{"formula": "tetragonal YNiRh2B(111) slab", "sg": "P4/mmm", "case": "no spin", "xc": "r²SCAN", "work function [eV]": 4.39}